- linnaeite (tricobalt tetrasulfide), (001) in-plane biaxial strain of +1%: DFT (PBE) DOS within ~0.4 eV of EF 0.683 states/eV per atom, energy relative to the unstrained structure 1.580 meV atom⁻¹, average in-plane stress (tensile positive) 1.899 GPa
- Au2In3Sb (R3m): PET-OMAD-S (machine-learned potential) isotropic shear modulus μ (Hill approximation) 7.11 GPa, VRH-averaged elastic modulus E 20.65 GPa, elastic tensor component C11 81.90 GPa, elastic tensor component C12 68.46 GPa, elastic tensor component C13 64.49 GPa, elastic tensor component C33 79.65 GPa
- HgSiSb2 (R3m): PET-OMAD-S (machine-learned potential) (remark: without LO-TO splitting) highest Γ-point phonon frequency 328 cm⁻¹
- GdB₅C (P4mm): MACE-MPA-0 (machine-learned potential) lowest q = 0 optical phonon frequency ν_opt (minus sign if imaginary) 14.15 cm⁻¹
- RbMg4ScAs4 (P2/m), +3% biaxial strain in the (001) plane, other dimensions held: HSE03 theoretical minimum vertical band gap 1.018 eV
- hafnium diselenide, 2D form, uniaxially strained in-plane by +2.4%, normal to a shortest lattice vector: r2SCAN meta-GGA theoretical minimum vertical band gap 1.661 eV
- Ag2H2OS (Pm): mBJ theoretical minimum vertical band gap 1.335 eV
- Ga5P4As (Imm2): SevenNet-l3i5 (machine-learned potential) θD from elastic constants 352.9 K